PBEsol on rescaled r²SCAN geometries run on hexagonal AlTi2N [P6_3/mmc], B bound to the N vacancy (remark: not checked against measurements) finished: log₁₀ cv for 50% B trapping at 100 °C (cv in vacancies per host atom) = -39.3, log₁₀ cv for 50% B trapping at 400 °C (cv in vacancies per host atom) = -21.8, log₁₀ cv for 50% B trapping at 800 °C (cv in vacancies per host atom) = -13.6
LAK with a full core hole on r²SCAN geometries run on a-InGaZnO (In:Ga:Zn = 1:2:1), O atom (neighbours Zn at 1.97 Å (which has 5 O), In at 2.06 Å (5 O), In at 2.12 Å (6 O)), undefected host, quenched structure no. 7, broadening width 1 eV, energies corrected to reproduce the experimental peak in ZnO (remark: such values missed their lab check; a learned potential made the glass) finished: photon energy at which the O K-edge absorption cross section first reaches 0.25 Mb = 531.04 eV, center of mass of the O K-edge XAS spectrum between 528 and 548 eV = 538.24 eV, O K-edge XAS peak position (1st of 3 peaks) = 532.9 eV, energy of the 2nd of 3 peaks in the O K-edge XANES = 538.9 eV, E_peak (O K-edge absorption, peak 3 of 3) = 545.3 eV
B3LYP-D4/C-PCM run on first transition state in the aqueous cleavage of the Ge-O bond of Ge(OH)3-OSiH3 (a cluster model of SiGe's oxide) by acid hydrolysis with H3O⁺, 6 further explicit waters, etchant at 1 mol/L, associative path; at this point: Ge-O forms finished: d(Ge–O) for the bond to the leaving group = 1.779 Å, magnitude of the unstable-mode frequency = 76 cm^-1, incipient Ge–O bond length = 2.804 Å, attack angle relative to the bond to the leaving group = 169 °
transition-state theory on r²SCAN+rVV10 with PBEsol's prefactor run on O monomer on Rh(111) (remark: this method missed its lab check on barriers; the slab's magnetism may be an artefact) finished: Γ_hop per path in the easiest direction at 25 °C = 7000 s⁻¹, Γ_hop per path in the easiest direction at 100 °C = 470000 s⁻¹, Γ_hop per path in the easiest direction at 250 °C = 5.6e+07 s⁻¹, Γ_hop per path in the easiest direction at 400 °C = 8e+08 s⁻¹
r²SCAN+rVV10 + transition-state theory with a kT/h prefactor run on regular Zn–O bond near the a-Al2O3/ZnO(11-20) interface, 0.1 Å into the ZnO from interface 1, total charge 0, reaction: Zn-O + H2 → Zn-H + H-O (remark: one path at one site in one model; not checked against measurements) finished: log10(k_rev/s⁻¹) with zero-point energy correction at 125 °C = 8.0, log10(k_rev/s⁻¹) with zero-point energy correction at 400 °C = 10.2
DFT-HSE06 run on quartz (silica) [P3_221], complex formed by Zr at the Si position and an interstitial F atom, charge 0, spin 1/2, about C1 symmetry, nucleus: Si with 4 O at 1.60 to 1.67 Å, 1.67 Å from the atom with the most spin (remark: the isotropic part lacks core polarization) finished: smallest-magnitude principal value of the ²⁹Si hyperfine tensor = 19.0 MHz, intermediate-magnitude principal value of the ²⁹Si hyperfine tensor = 21.8 MHz, silicon-29 hyperfine interaction along the principal axis of strongest coupling = 21.9 MHz
r²SCAN on HSE06 geometries run on m-hafnium oxide, complex formed by N at the O position and Sc at the Hf position, charge -1, spin 1/2, on the O site with 4 Hf at a mean 2.20 Å, about C1 symmetry, nucleus: O with 4 Hf at 2.12 to 2.29 Å, 2.61 Å from the atom with the most spin (remark: this charge is never the stable one; the sign means little, as η is near 1) finished: ¹⁷O nuclear quadrupole coupling e²Qq/h = -0.72 MHz
rev-vdW-DF2 run on SiH3SiH2SiH2 on tetragonal MoSi2(112), Si-terminated, precovered with CO (9.7 nm⁻²), periodic surface cell of 1.24 square nanometres (remark: the surface itself rearranges; the layer rearranges into a lower form than its reference; an adsorbed state may be short-lived; the layer has a lower arrangement that the search missed; may include a further rebuilding of the surface) finished: sum of net atomic Bader charges over the adsorbate = 0.33 e, adsorption-induced work function shift Δφ = 0.08 eV, highest-frequency harmonic mode of the adsorbate = 2178 cm^-1